DFT results

crystal; case; functional; remark; result
gas-phase reaction Zn(dmae)2 → Zn(dmae) + dmae; dmae: 2-dimethylaminoethoxo; a collision-limit estimate on ωB97M(2)//PBE0-D3(BJ); not checked against measurements; "upper-limit estimate of log10(k∞ / s⁻¹) at T = 200 °C -24.8; upper-limit estimate of log10(k∞ / s⁻¹) at T = 300 °C -16.7; upper-limit estimate of log10(k∞ / s⁻¹) at T = 400 °C -11.0"
gas-phase reaction TiI(NMe2)3 → Ti(NMe2)3 + I; -; a collision-limit estimate on r2SCAN-D4//PBE0-D3(BJ); not checked against measurements; "upper-limit estimate of log10(k∞ / s⁻¹) at T = 200 °C -21.7; upper-limit estimate of log10(k∞ / s⁻¹) at T = 300 °C -15.0; upper-limit estimate of log10(k∞ / s⁻¹) at T = 400 °C -10.2"
the gas-phase reaction Zn(dmamp)2 → Zn(dmamp) + dmamp; dmamp: 1-dimethylamino-2-methyl-2-propoxo; a collision-limit estimate on ωB97M(2)//PBE0-D3(BJ); not checked against measurements; "upper-limit estimate of log10(k∞ / s⁻¹) at T = 200 °C -25.3; upper-limit estimate of log10(k∞ / s⁻¹) at T = 300 °C -17.0; upper-limit estimate of log10(k∞ / s⁻¹) at T = 400 °C -11.2"
gas-phase reaction TiF4(py) → TiF4 + pyridine; py: pyridine; a collision-limit estimate on PBE0-D3(BJ); not checked against measurements; "upper-limit estimate of log10(k∞ / s⁻¹) at T = 200 °C 8.8; upper-limit estimate of log10(k∞ / s⁻¹) at T = 300 °C 10.4; upper-limit estimate of log10(k∞ / s⁻¹) at T = 400 °C 11.4"
gas-phase reaction TiCl3(NH2) → TiCl3 + NH2; -; a collision-limit estimate on ωB97M(2)//PBE0-D3(BJ); not checked against measurements; "upper-limit estimate of log10(k∞ / s⁻¹) at T = 200 °C -19.6; upper-limit estimate of log10(k∞ / s⁻¹) at T = 300 °C -13.2; upper-limit estimate of log10(k∞ / s⁻¹) at T = 400 °C -8.7"
gas-phase reaction Si(NMe2)3(acac) → Si(NMe2)2(acac) + NMe2; acac: acetylacetonato; a collision-limit estimate on CCSD(T)//PBE0-D3(BJ); not checked against measurements; "upper-limit estimate of log10(k∞ / s⁻¹) at T = 200 °C -3.3; upper-limit estimate of log10(k∞ / s⁻¹) at T = 300 °C 0.7; upper-limit estimate of log10(k∞ / s⁻¹) at T = 400 °C 3.5"
gas-phase reaction [NbCl5]2 → 2 NbCl5; -; a collision-limit estimate on ωB97M(2)//PBE0-D3(BJ); not checked against measurements; "upper-limit estimate of log10(k∞ / s⁻¹) at T = 200 °C 11.4; upper-limit estimate of log10(k∞ / s⁻¹) at T = 300 °C 12.7"
gas-phase reaction Ba(triaz)2 → Ba(triaz) + triaz; triaz: 1,3-diisopropyltriazenido; a collision-limit estimate on ωB97M-V//PBE0-D3(BJ); not checked against measurements; "upper-limit estimate of log10(k∞ / s⁻¹) at T = 200 °C -22.8; upper-limit estimate of log10(k∞ / s⁻¹) at T = 300 °C -15.0; upper-limit estimate of log10(k∞ / s⁻¹) at T = 400 °C -9.5"
the gas-phase reaction SiH3(hfac) → SiH3 + hfac; hfac: hexafluoroacetylacetonato; a collision-limit estimate on r2SCAN-D4//PBE0-D3(BJ); not checked against measurements; "upper-limit estimate of log10(k∞ / s⁻¹) at T = 200 °C -22.3; upper-limit estimate of log10(k∞ / s⁻¹) at T = 300 °C -15.0; upper-limit estimate of log10(k∞ / s⁻¹) at T = 400 °C -9.9"
gas-phase reaction ZrMe(OMe)3 → Zr(OMe)3 + Me; -; a collision-limit estimate on PBE0-D3(BJ); not checked against measurements; "upper-limit estimate of log10(k∞ / s⁻¹) at T = 200 °C -13.2; upper-limit estimate of log10(k∞ / s⁻¹) at T = 300 °C -7.6; upper-limit estimate of log10(k∞ / s⁻¹) at T = 400 °C -3.7"
gas-phase reaction TaCl3(OH)2 → TaCl2(OH)2 + Cl; -; a collision-limit estimate on ωB97M-V//PBE0-D3(BJ); not checked against measurements; "upper-limit estimate of log10(k∞ / s⁻¹) at T = 200 °C -25.2; upper-limit estimate of log10(k∞ / s⁻¹) at T = 300 °C -17.8; upper-limit estimate of log10(k∞ / s⁻¹) at T = 400 °C -12.6"
gas-phase reaction Sn(NMe2)3 → Sn(NMe2)2 + NMe2; -; a collision-limit estimate on r2SCAN-D4//PBE0-D3(BJ); not checked against measurements; "upper-limit estimate of log10(k∞ / s⁻¹) at T = 200 °C 9.7; upper-limit estimate of log10(k∞ / s⁻¹) at T = 300 °C 11.3; upper-limit estimate of log10(k∞ / s⁻¹) at T = 400 °C 12.5"
gas-phase reaction AgCl(PEt3) → AgCl + PEt3; -; a collision-limit estimate on r2SCAN-D4//PBE0-D3(BJ); not checked against measurements; "upper-limit estimate of log10(k∞ / s⁻¹) at T = 200 °C -5.0; upper-limit estimate of log10(k∞ / s⁻¹) at T = 300 °C -0.9; upper-limit estimate of log10(k∞ / s⁻¹) at T = 400 °C 1.9"
gas-phase reaction Pt(CO)3(PF3) → Pt(CO)2(PF3) + CO; -; a collision-limit estimate on ωB97M(2)//PBE0-D3(BJ); not checked against measurements; "upper-limit estimate of log10(k∞ / s⁻¹) at T = 200 °C 11.0; upper-limit estimate of log10(k∞ / s⁻¹) at T = 300 °C 12.4"
the gas-phase reaction Pt(PF3)2 → Pt(PF3) + PF3; -; a collision-limit estimate on ωB97M(2)//PBE0-D3(BJ); not checked against measurements; "upper-limit estimate of log10(k∞ / s⁻¹) at T = 200 °C -2.6; upper-limit estimate of log10(k∞ / s⁻¹) at T = 300 °C 0.9; upper-limit estimate of log10(k∞ / s⁻¹) at T = 400 °C 3.4"
gas-phase reaction SiH2(thf) → SiH2 + THF; thf: tetrahydrofuran; a collision-limit estimate on PBE0-D3(BJ); not checked against measurements; "upper-limit estimate of log10(k∞ / s⁻¹) at T = 200 °C 6.6; upper-limit estimate of log10(k∞ / s⁻¹) at T = 300 °C 8.5; upper-limit estimate of log10(k∞ / s⁻¹) at T = 400 °C 9.8"